[PBE+D3(BJ)] TiWSSe3 in P3m1, No. 156, +3% (0001) biaxial strain: density of states within about 0.2 eV of the Fermi level = 0.217 states/eV per atom, energy relative to the unstrained cell = 21.52 meV/atom, mean in-plane stress, positive in tension = 5.676 GPa
[DFT (PBEsol)] AgH2N in I-4, No. 82: formation energy = 0.1 eV/atom
[WC] SnZrS2Se2, two-dimensional (2D) nanosheet, ε_biax = +2.4% in plane: density of states within about 0.2 eV of the Fermi level = 0.186 states/eV per atom
[DFT (PBE)] TaHfC2 in R-3m, No. 166: density of states within about 0.2 eV of the Fermi level = 0.284 states/eV per atom, mean Fermi velocity = 7.437 10⁵ m/s